DFT results

PBE0-D3(BJ)/SMD//B3LYP-D4 run on Si(OH)3-OAs(OH)2 + H3PO4 reaction (aqueous, Si-O cleavage, As-doped oxide cluster model), associative alternative to the lowest reaction path identified, at 1 M etchant with 3 more explicit waters (remark: this method missed its lab check) finished: Gibbs free energy barrier at 25 °C (largest rise from the reactants or any preceding minimum) = 64.9 kJ/mol
ωB97M-V/SMD//B3LYP-D4 run on aqueous-phase hydrolysis of the Si-N linkage by water in the Si(CH3)(OH)2-NHSiH3 cluster representing SiCN, microsolvated by 3 additional waters, in pure water, associative channel (remark: this method missed its lab check; ωB97M-V's Si-N barriers are far below those from measured etch rates) finished: Gibbs free energy barrier at 25 °C (largest rise from the reactants or any preceding minimum) = 99.3 kJ/mol, log10(k_Eyring/s⁻¹) per bond at 25 °C in pure water = -4.6
ωB97M-V/SMD//B3LYP-D4 run on aqueous-phase hydrolysis of the Ge-Si linkage by water in the Ge(SiH3)3-SiH3 cluster representing SiGe, microsolvated by 3 additional waters, in pure water, direct adduct-free channel (remark: this method missed its lab check; ωB97M-V's barriers for Ge and SiGe are far above those from measured etch rates) finished: Gibbs free energy barrier at 25 °C (largest rise from the reactants or any preceding minimum) = 210.8 kJ/mol, log10(k_Eyring/s⁻¹) per bond at 25 °C in pure water = -24.1
ωB97M-V/C-PCM//B3LYP-D4 run on aqueous cleavage of the Si-O bond of Si(CH(CH3)2)(OH)2-OSiH3 (a cluster model of a low-k film or a silane's monolayer) by F⁻, plus 3 explicit H2O, etchant conc. 1 M, proceeding associatively (remark: this method missed its lab check) finished: Gibbs free energy barrier at 25 °C (largest rise from the reactants or any preceding minimum) = 67.6 kJ/mol, log10(k_Eyring/s⁻¹) per bond at 25 °C with 1 mol/L etchant = 0.9
ωB97M-V/SMD//B3LYP-D4 run on Si–O bond rupture in the SiF3-OSi(NH2)3 cluster model of silicon oxynitride on acid hydrolysis by H3O⁺ in aqueous medium, associative alternative to the lowest reaction path identified, at 1 M etchant with 3 more explicit waters (remark: this method missed its lab check; rough, as a constrained structure stands in for a saddle) finished: Gibbs free energy barrier at 25 °C (largest rise from the reactants or any preceding minimum) = 37.9 kJ/mol
ωB97M-V/C-PCM//B3LYP-D4 run on HF-induced Si–N bond rupture in SiH(NH2)2–NHSiH3 (a model compound for polysilazane or hydrogen-rich nitride) in aqueous media, plus 3 explicit H2O, etchant conc. 1 M, proceeding associatively (remark: this method missed its lab check; probably overstates the barrier, as another protonated group would leave first; ωB97M-V's Si-N barriers are far below those from measured etch rates) finished: Gibbs free energy barrier at 25 °C (largest rise from the reactants or any preceding minimum) = 68.1 kJ/mol, log10(k_Eyring/s⁻¹) per bond at 25 °C with 1 mol/L etchant = 0.9
LC-ωPBE-D3(BJ)/SMD//B3LYP-D4 run on oxidation of the Si–H bond in the SiGe cluster model Si(GeH3)(OH)2–H by HO2⁻ in water, stepwise oxidative pathway, 1 M etchant, 3 added explicit waters (remark: this method missed its lab check) finished: Gibbs free energy barrier at 25 °C (largest rise from the reactants or any preceding minimum) = 85.0 kJ/mol, log10(k_Eyring/s⁻¹) per bond at 25 °C with 1 mol/L etchant = -2.1
ωB97M-V/SMD//B3LYP-D4 run on attack of aqueous HF on Ge(SiH3)2(OH)–H (molecular model of SiGe) with Ge–H bond rupture, 3 additional explicit water molecules, 1 M etchant, direct pathway without an adduct, not the lowest path found (remark: this method missed its lab check; ωB97M-V's barriers for Ge and SiGe are far above those from measured etch rates) finished: Gibbs free energy barrier at 25 °C (largest rise from the reactants or any preceding minimum) = 127.0 kJ/mol
ωB97M-V/SMD//B3LYP-D4 run on the aqueous cleavage of the Ge-H bond of Ge(GeH3)2(SiH3)-H (a cluster model of SiGe) by HF, 3 further explicit waters, etchant at 1 mol/L, direct path with no adduct (remark: this method missed its lab check; ωB97M-V's barriers for Ge and SiGe are far above those from measured etch rates) finished: Gibbs free energy barrier at 25 °C (largest rise from the reactants or any preceding minimum) = 147.4 kJ/mol, log10(k_Eyring/s⁻¹) per bond at 25 °C with 1 mol/L etchant = -13.0, per-bond log_10(k_TST/L mol⁻¹ s⁻¹) at 25 °C in the dilute limit = -13.0
ωB97M-V/SMD//B3LYP-D4 run on the aqueous oxidation of the Si-H bond of Si(SiH3)3-H (a cluster model of silicon) by H2O2, 3 further explicit waters, etchant at 1 mol/L, multistep oxidation (remark: this method missed its lab check) finished: Gibbs free energy barrier at 25 °C (largest rise from the reactants or any preceding minimum) = 152.0 kJ/mol, log10(k_Eyring/s⁻¹) per bond at 25 °C with 1 mol/L etchant = -13.8, per-bond log_10(k_TST/L mol⁻¹ s⁻¹) at 25 °C in the dilute limit = -13.8
LC-ωPBE-D3(BJ)/SMD//B3LYP-D4 run on the aqueous cleavage of the Si-Si bond of SiH2(OH)-SiH2F (a cluster model of silicon) by OH⁻, 3 further explicit waters, etchant at 1 mol/L, associative path (remark: this method missed its lab check) finished: Gibbs free energy barrier at 25 °C (largest rise from the reactants or any preceding minimum) = 45.1 kJ/mol, log10(k_Eyring/s⁻¹) per bond at 25 °C with 1 mol/L etchant = 4.9
r2SCAN-D4/SMD//B3LYP-D4 run on ethylenediamine-mediated hydrolysis of the Si–O linkage in the SiO2 model compound Si(OSiH3)F2-OSiH3 under aqueous conditions, plus 3 explicit H2O, etchant conc. 1 M, proceeding associatively (remark: this method missed its lab check) finished: Gibbs free energy barrier at 25 °C (largest rise from the reactants or any preceding minimum) = 43.0 kJ/mol, log10(k_Eyring/s⁻¹) per bond at 25 °C with 1 mol/L etchant = 5.3
LC-ωPBE-D3(BJ)/SMD//B3LYP-D4 run on F⁻-promoted hydrolytic cleavage of the Si–N bond of Si(NH2)2(OH)-NHSiH3 (a cluster representing silicon nitride) in water, plus 3 explicit H2O, etchant conc. 1 M, proceeding associatively (remark: this method missed its lab check; ωB97M-V's Si-N barriers are far below those from measured etch rates) finished: Gibbs free energy barrier at 25 °C (largest rise from the reactants or any preceding minimum) = 77.0 kJ/mol, log10(k_Eyring/s⁻¹) per bond at 25 °C with 1 mol/L etchant = -0.7
r2SCAN-D4/SMD//B3LYP-D4 run on H3O⁺-assisted cleavage of the Si–O bond by HF in water for the SiF3-OSi(OH)2F cluster model of SiO2, associative mechanism, not the lowest pathway located, 3 additional explicit waters, preformed etchant complex at 1 mol/L (remark: this method missed its lab check) finished: Gibbs free energy barrier at 25 °C (largest rise from the reactants or any preceding minimum) = 40.9 kJ/mol
r2SCAN-D4/SMD//B3LYP-D4 run on the aqueous cleavage of the Si-O bond of Si(OH)2-O in the ring Si(OH)2O(Si(OH)2O) (a cluster model of strained SiO2) by acid hydrolysis with H3O⁺, 3 further explicit waters, etchant at 1 mol/L, an alternative to the lowest path found, associative path (remark: this method missed its lab check; probably too high, as the hydronium must stay beside the bond) finished: Gibbs free energy barrier at 25 °C (largest rise from the reactants or any preceding minimum) = 51.4 kJ/mol
LC-ωPBE-D3(BJ)/SMD//B3LYP-D4 run on rupture of the silicon–oxygen bond of the low-k organosilicate model compound Si(CH3)(OH)2-OSi(OH)3 by the combined action of HF and H3O⁺ in an aqueous medium, 3 additional explicit water molecules, 1 M preassociated etchant, associative pathway (remark: this method missed its lab check) finished: Gibbs free energy barrier at 25 °C (largest rise from the reactants or any preceding minimum) = 60.6 kJ/mol, log10(k_Eyring/s⁻¹) per bond at 25 °C with 1 mol/L pre-associated etchant = 2.2
PBE0-D3(BJ)/SMD//B3LYP-D4 run on H3PO4-assisted hydrolysis of the Si–O bond in the SiO2 cluster model Si(OH)3-OSi(OH)3 in aqueous solution, associative alternative to the lowest reaction path identified, at 1 M etchant with 3 more explicit waters (remark: this method missed its lab check) finished: Gibbs free energy barrier at 25 °C (largest rise from the reactants or any preceding minimum) = 96.5 kJ/mol
PBE0-D3(BJ)/SMD//B3LYP-D4 run on the aqueous oxidation of the Ge-Ge bond of GeH2(OH)-GeH3 (a cluster model of germanium) by HO2⁻, 3 further explicit waters, etchant at 1 mol/L, one-step oxidation (remark: this method missed its lab check; ωB97M-V's barriers for Ge and SiGe are far above those from measured etch rates) finished: Gibbs free energy barrier at 25 °C (largest rise from the reactants or any preceding minimum) = 71.8 kJ/mol, log10(k_Eyring/s⁻¹) per bond at 25 °C with 1 mol/L etchant = 0.2
PBE0-D3(BJ)/SMD//B3LYP-D4 run on Si–Si bond cleavage in the SiGe cluster model SiH2(OH)-Si(SiH3)(GeH3)2 by OH⁻ in aqueous solution, reactants plus 3 explicit H2O, etchant conc. 1 M, direct non-adduct route (remark: this method missed its lab check) finished: Gibbs free energy barrier at 25 °C (largest rise from the reactants or any preceding minimum) = 73.0 kJ/mol, log10(k_Eyring/s⁻¹) per bond at 25 °C with 1 mol/L etchant = 0.0
ωB97M-V/SMD//B3LYP-D4 run on splitting of Si(OH)3-OSi(OH)3 (SiO2 model cluster) at the Si–O bond by H2O2 (its O–O bond remaining unbroken) under aqueous conditions, associative alternative to the lowest reaction path identified, at 1 M etchant with 3 more explicit waters (remark: this method missed its lab check) finished: Gibbs free energy barrier at 25 °C (largest rise from the reactants or any preceding minimum) = 86.1 kJ/mol
LC-ωPBE-D3(BJ)/SMD//B3LYP-D4 run on Si–O bond hydrolysis of Si(OCH2CH3)3-OCH2CH3 in water, microsolvated by 3 additional waters, in pure water, associative channel (remark: this method missed its lab check) finished: Gibbs free energy barrier at 25 °C (largest rise from the reactants or any preceding minimum) = 103.1 kJ/mol, log10(k_Eyring/s⁻¹) per bond at 25 °C in pure water = -5.3
LC-ωPBE-D3(BJ)/SMD//B3LYP-D4 run on aqueous cleavage of the B-O bond of B(OH)2-OH by H2O2 (keeping its O-O bond), plus 3 explicit H2O, etchant conc. 1 M, proceeding associatively (remark: this method missed its lab check) finished: Gibbs free energy barrier at 25 °C (largest rise from the reactants or any preceding minimum) = 61.2 kJ/mol, log10(k_Eyring/s⁻¹) per bond at 25 °C with 1 mol/L etchant = 2.1
r2SCAN-D4/SMD//B3LYP-D4 run on the aqueous oxidation of the Si-As bond of SiH2(OH)-AsH2 (a cluster model of arsenic-doped silicon) by H2O2, 3 further explicit waters, etchant at 1 mol/L, multistep oxidation (remark: this method missed its lab check) finished: Gibbs free energy barrier at 25 °C (largest rise from the reactants or any preceding minimum) = 55.5 kJ/mol, log10(k_Eyring/s⁻¹) per bond at 25 °C with 1 mol/L etchant = 3.1
PBE0-D3(BJ)/SMD//B3LYP-D4 run on HF2⁻ attack on a Si(NH2)3-N(CH3)SiH3 cluster representing SiCN with Si–N bond rupture in aqueous medium, plus 3 explicit H2O, etchant conc. 1 M, proceeding associatively (remark: this method missed its lab check; probably overstates the barrier, as another protonated group would leave first; ωB97M-V's Si-N barriers are far below those from measured etch rates) finished: Gibbs free energy barrier at 25 °C (largest rise from the reactants or any preceding minimum) = 59.5 kJ/mol, log10(k_Eyring/s⁻¹) per bond at 25 °C with 1 mol/L etchant = 2.4
ωB97M-V/SMD//B3LYP-D4 run on the aqueous cleavage of the Si-C bond of Si(OSiH3)2(OH)-CH3 (a cluster model of a low-k organosilicate) by HF, 3 further explicit waters, etchant at 1 mol/L, an alternative to the lowest path found, associative path (remark: this method missed its lab check) finished: Gibbs free energy barrier at 25 °C (largest rise from the reactants or any preceding minimum) = 174.1 kJ/mol
r2SCAN-D4/SMD//B3LYP-D4 run on the aqueous cleavage of the Si-H bond of SiH(SiH3)2-H (a cluster model of silicon) by F⁻, 3 further explicit waters, etchant at 1 mol/L, associative path (remark: this method missed its lab check) finished: Gibbs free energy barrier at 25 °C (largest rise from the reactants or any preceding minimum) = 100.6 kJ/mol, log10(k_Eyring/s⁻¹) per bond at 25 °C with 1 mol/L etchant = -4.8
ωB97M-V/C-PCM//B3LYP-D4 run on the aqueous cleavage of the Ga-O bond of Ga(OH)F(H2O)-OGa(OH)2(H2O) (a cluster model of Ga2O3) by HF with H3O⁺, 3 further explicit waters, etchant at 1 mol/L, its parts already together, an alternative to the lowest path found, a path on which the metal first binds the new group (remark: this method missed its lab check; the metal has fewer neighbors than in many solids, so may react far more easily than its film; the metal may hold too few waters; ωB97M-V's barriers on metals are below measured ones; forms with a further bridge, which can be much lower, were left out) finished: Gibbs free energy barrier at 25 °C (largest rise from the reactants or any preceding minimum) = 73.0 kJ/mol
r2SCAN-D4/SMD//B3LYP-D4 run on aqueous silicon oxynitride etch step in which water breaks the Si-N bond of the model cluster Si(OSiH3)(NH2)2-NHSiH3 with the help of H3PO4, plus 3 explicit H2O, etchant conc. 1 M, proceeding associatively (remark: this method missed its lab check; probably overstates the barrier, as another protonated group would leave first; ωB97M-V's Si-N barriers are far below those from measured etch rates) finished: largest free energy barrier at 25 °C measured from the reactants or any preceding on- or off-pathway minimum = 85.8 kJ/mol, log10(k_Eyring/s⁻¹) per bond at 25 °C with 1 mol/L etchant = -2.2
ωB97M-V/C-PCM//B3LYP-D4 run on aqueous cleavage of the Si-H bond of Si(OSiH3)(SiH3)(OH)-H (a cluster model of silicon with oxygen) by water, microsolvated by 3 additional waters, in pure water, associative channel (remark: this method missed its lab check) finished: Gibbs free energy barrier at 25 °C (largest rise from the reactants or any preceding minimum) = 96.5 kJ/mol, log10(k_Eyring/s⁻¹) per bond at 25 °C in pure water = -4.1
PBE0-D3(BJ)/SMD//B3LYP-D4 run on aqueous-phase Si–O bond scission via O-attack of NH2OH on the SiO2 model cluster Si(OSiH3)2(OH)-OSiH3, associative alternative to the lowest reaction path identified, at 1 M etchant with 3 more explicit waters (remark: this method missed its lab check) finished: Gibbs free energy barrier at 25 °C (largest rise from the reactants or any preceding minimum) = 87.4 kJ/mol
ωB97M-V/C-PCM//B3LYP-D4 run on HF2⁻ attack on a Si(OSiH3)3-OH cluster representing SiO2 with Si–O bond rupture in aqueous medium, plus 3 explicit H2O, etchant conc. 1 M, proceeding associatively (remark: this method missed its lab check) finished: Gibbs free energy barrier at 25 °C (largest rise from the reactants or any preceding minimum) = 52.3 kJ/mol, log10(k_Eyring/s⁻¹) per bond at 25 °C with 1 mol/L etchant = 3.6
r2SCAN-D4/SMD//B3LYP-D4 run on the aqueous cleavage of the Si-O bond of Si(OH)2F-OSiH3 (a cluster model of SiO2) by HF2⁻, 3 further explicit waters, etchant at 1 mol/L, associative path (remark: this method missed its lab check) finished: Gibbs free energy barrier at 25 °C (largest rise from the reactants or any preceding minimum) = 32.5 kJ/mol, log10(k_Eyring/s⁻¹) per bond at 25 °C with 1 mol/L etchant = 7.1